{"compound": "Mo1 Te4 Ti1", "space_group": "P-6m2, hexagonal", "system": "substitutional Sb impurity at the Te site (next to 3 Mo), under +1.5% of biaxial strain in the (0001) plane, 25% Sb", "method": "LDA", "DOS within ~0.4 eV of EF [states/eV per atom]": 0.791}